Computed values

| Crystal | System | Theory | Hirshfeld charge on the La atom [e] | Hirshfeld spin population on the La atom |
|---|---|---|---|---|
| gaseous LaEt2(OH)⁺ | doublet, rearranged, cation of: diethyl(hydroxo)lanthanum | ωB97X-D3(BJ) | 1.02 | 0.11 |